[vdW-DF2] aniline adsorbed on bare cubic TaN(100), distorted, 0.65 intact molecules per nm² (remark: the thin slab distorts; the surface is metastable, as it has a lower form): shortest bond from adsorbate C to surface Ta = 2.35 angstrom